Task: estimate the HSE06+D3(BJ) result for PtTaS$_{2}$Se$_{2}$ [Cm].
Answer: computed band-gap energy 0.0 eV

In the lab, unstrained Mo5Ge3 (I4/mcm) shows a band gap of 0 eV (metallic, no gap).
Q: What does HISS give for Mo$_{5}$Ge$_{3}$ [I4/mcm] (+2.25% [100]/[001] shear strain)?
A: The computed band-gap energy is 0.0 eV.

Q: What does TASK give for GeSi4C4Sn [I-4]?
A: The average electron effective mass is 0.28 m_0.

Task: estimate the r2SCAN result for K$_{3}$TeO$_{3}$F$_{3}$ [R3] (-3% (0001) biaxial strain).
Answer: strain energy 7.295 meV per atom and mean biaxial stress (tension positive) -2.113 GPa

Task: estimate the PBEsol result for NiPt$_{2}$Rh$_{3}$ [C2/m].
Answer: net spin moment 0.2 μB/atom

Q: What does r2SCAN give for Pd$_{3}$Ti$_{3}$GeSi$_{2}$ [Imm2]?
A: The strong-absorption onset (α = 10 μm⁻¹) is 1.651 eV, the spectral reflectance at 589 nm is 61.50 %, the index of refraction at 589 nm is 5.727, the optical extinction coefficient at a wavelength of 589 nm is 3.774, the index of refraction at 193 nm is 1.651 and the optical extinction coefficient at a wavelength of 193 nm is 2.810.

Task: estimate the PET-OMat-S (machine-learned potential) result for MgVSbO6 [Cm].
Answer: cell volume per atom 12 Å³/atom

Q: What does r2SCAN give for CoAl$_{7}$MoTa$_{2}$ [Cm]?
A: The average distance from the Ta site to its 12 nearest neighbors is 2.789 Å.